Task: estimate the DFT-r2SCAN result for CsHF (C2/m, #12) (pressurized to 4.5 GPa).
Answer: a-axis lattice constant 5.559 Å, unit-cell edge length b 5.559 Å, c 7.612 Å, crystallographic density Dx 4.623 g/cc, ⟨dNN⟩ 1.858 Å and volume strain εV -22.27 %